Calculated properties

MoPt6Ni5 in Cmmm, orthorhombic, Ga_Pt (next to 2 Mo, 6 Ni and 4 Pt), site fraction 1/18 | SevenNet-0 (machine-learned potential) | substitution energy -1.2 eV